Calculated properties

Na3BP2 [P21/c] / r²SCAN / ρ: 1.72 g cm⁻³ / E_compound − E_competing phases: 6 meV/atom / crystal binding energy relative to isolated atoms: 3.17 eV/atom; vs expt.: density = 1.696 g/cm³ (monoclinic, single crystal, X-ray density)
MgHfB4 [Immm, orthorhombic] / r²SCAN / ρ: 6.97 g cm⁻³ / E_compound − E_competing phases: 56 meV/atom / crystal binding energy relative to isolated atoms: 6.05 eV/atom / DOS at E_F: 0.19 per eV per atom
Nd2Hg5 [Ibam] / r²SCAN / ρ: 12.03 g cm⁻³ / E_compound − E_competing phases: 14 meV/atom / DOS at E_F: 0.41 per eV per atom
KTa3S6 [P-62m, hexagonal] / r²SCAN / ρ: 5.37 g cm⁻³ / E_compound − E_competing phases: -31 meV/atom / crystal binding energy relative to isolated atoms: 5.59 eV/atom / DOS at E_F: 0.43 per eV per atom
spinel MgSc2Te4 / r²SCAN / ρ: 4.67 g cm⁻³ / E_compound − E_competing phases: 4 meV/atom / crystal binding energy relative to isolated atoms: 4.02 eV/atom
CaAl2As2 [R-3m] / r²SCAN / ρ: 3.48 g cm⁻³ / E_compound − E_competing phases: 34 meV/atom / crystal binding energy relative to isolated atoms: 3.83 eV/atom
MnPt5P [P4/mmm, tetragonal] / r²SCAN / ρ: 16.63 g cm⁻³ / E_compound − E_competing phases: -25 meV/atom / crystal binding energy relative to isolated atoms: 5.55 eV/atom / DOS at E_F: 0.40 per eV per atom
CoFeO(PO4) [Pnma, orthorhombic] / r²SCAN+U / ρ: 4.27 g cm⁻³ / E_compound − E_competing phases: -9 meV/atom